First-principles data

When SrMg3SiN4 (Cm) is calculated with PBEsol, the average electron effective mass is 0.30 m_e.

When barium calcium selenide (BaCa3Se4) (Cmmm) is calculated with PBEsol (remark: doubtful), the average electron effective mass is 0.39 m_e.

When Al5GaP5As (Pmm2) (+4.5% shear strain between [001] and [010]) is calculated with HSE12s, the average electron effective mass is 0.32 m_e.

We ran PBEsol on cesium sodium hafnium sulfide (Cs2Na2HfS4) (C222) and found that its average electron effective mass is 0.47 m_e.